According to MS0, Sc substituting for W (site 2 of 2) in Nb2W2S7Te (P3m1) (1 in 6) (remark: doubtful: it includes the strain energy of another functional's geometry) has a substitution energy of -1.28 eV. At the PET-OMat-S (machine-learned potential) level, Eu incorporated on the Sr sublattice in Sr2Au4AlSn3 (P-4m2, no. 115) (substitution level 1/6) shows a substitution energy of 0.01 eV.